Calculated properties

Q: What does DFT (r2SCAN) give for intermetallic Pd₂Au₆Sn [P4₂/mnm, tetragonal]?
A: The number of electrons in occupied 5p states per Sn atom is 2.7 and the Sn 5p-band center vs. E_F (occupied states) is -4.51 eV.

Q: What does DFT (r2SCAN) give for LiZnGaF₆ (lithium zinc gallium fluoride) [P4₂nm, tetragonal]?
A: The enthalpy of formation is -2.89 eV per atom.

Q: What does DFT (r2SCAN) give for intermetallic Ti₂TaPd₃ [Cmmm, orthorhombic]?
A: The stiffness matrix element C44 is 91.7 GPa, the stiffness matrix element C55 is 93.2 GPa and the stiffness matrix element C66 is 83.9 GPa.

Q: What does DFT (r2SCAN) give for W2Ir9Pt [P4/mmm]?
A: The reflectivity (450 nm) is 66 %, the reflectivity (550 nm) is 69 %, the reflectivity (633 nm) is 68 % and the reflectivity (650 nm) is 68 %.

Task: estimate the DFT (r2SCAN) result for intermetallic Ca₂Pt₃Sn₅ [Pnma, orthorhombic].
Answer: partial DOS of Ca 3d states at E_F per eV and Ca atom 0.20, partial DOS of Pt 5d states at E_F per eV and Pt atom 0.15, partial DOS of Sn 5s states at E_F per eV and Sn atom 0.050 and partial DOS of Sn 5p states at E_F per eV and Sn atom 0.26

Task: estimate the DFT (r2SCAN) result for intermetallic Sr₂IrZn₂ [C2/m, monoclinic].
Answer: average Sr Bader charge 1.29 e, average Ir Bader charge -1.68 e and average Zn Bader charge -0.45 e

Task: estimate the DFT (r2SCAN) result for BaCa₂Al₂Ge₂ (barium calcium aluminum germanide) [Immm, orthorhombic].
Answer: partial DOS of Ba 5d states at E_F per eV and Ba atom 0.57, partial DOS of Ca 3d states at E_F per eV and Ca atom 0.23, partial DOS of Al 3p states at E_F per eV and Al atom 0.24, partial DOS of Ge 4s states at E_F per eV and Ge atom 0.002 and partial DOS of Ge 4p states at E_F per eV and Ge atom 0.17

Task: estimate the r²SCAN+rVV10 result for C₈H₁₈S₂Te [C2/c, monoclinic].
Answer: volume 10.0 Å³ per atom

Task: estimate the r²SCAN+U result for Ce₃BiO₄Cl₄ [Pmm2, orthorhombic].
Answer: number of electrons in occupied 5d states per Ce atom 1.2, centroid of the occupied Ce 5d PDOS (E_VBM = 0) -4.58 eV, number of electrons in occupied 4f states per Ce atom 1.2, centroid of the occupied Ce 4f PDOS (E_VBM = 0) -0.40 eV, number of electrons in occupied 6s states per Bi atom 1.8 and centroid of the occupied Bi 6s PDOS (E_VBM = 0) -10.08 eV

Task: estimate the r²SCAN+rVV10 result for NH₄NiMoSe₄ [P1, triclinic].
Answer: m_e* 2.30 m_0

Task: estimate the r²SCAN+rVV10 result for LaHf4Se8 [R-3m].
Answer: L* value 65, a* (CIELAB colour) -11, CIELAB yellow-blue coordinate b* -4 and chroma C* 12

Q: What does DFT (r2SCAN) give for Rh₃AuB (rhodium gold boride) [R3̄m, rhombohedral]?
A: The unscreened free-carrier plasma energy ħω_p is 5.06 eV, the lowest unscreened intraband plasma energy over electric-field directions is 3.14 eV, the lowest volume plasmon energy E_p is 23.09 eV, the quasi-static Q_LSPR (−ε_1/ε_2) at 633 nm is 0.64, the opaque-surface solar absorptance α_sol is 29 % and the luminous transmittance of a 10 nm thick film is 25 %.